hexagonal Ni3La2Ge (#187) ((0001)-plane biaxial strain: +1%) was studied in HISS+SOC, where its density of states within about 0.2 eV of the Fermi level equals 0.400 states/eV per atom, its energy relative to the unstrained cell equals 2.790 meV/atom and its mean in-plane stress, positive in tension equals 1.876 GPa.

CaIn2Se4 (I422) was studied in r2SCAN+D3(BJ)-ATM, where its hole mass (harmonic mean over directions) equals 0.624 m_e.

Within PBEsol+DMFT, rhombohedral InNi2La (#166) is found to have a largest lasting moment of a d shell in the paramagnet of 0.070 μB, a largest instantaneous moment of a d shell of 0.990 μB and a mass enhancement of the quasiparticles of 1.258.

Within HSE06, tetragonal V2ScYO8 (#82) (remark: doubtful: it includes the strain energy of another functional's geometry) is found to have an energy of mixing from ScVO4 and YVO4 in the I41/a structure of 12.85 meV/atom.